1. CaPb$_{3}$Se$_{4}$ (Cmmm): PET-MAD-S 1.6 (machine-learned potential) lowest q = 0 optical phonon frequency ν$_{opt}$ (minus sign if imaginary) 37.78 cm⁻¹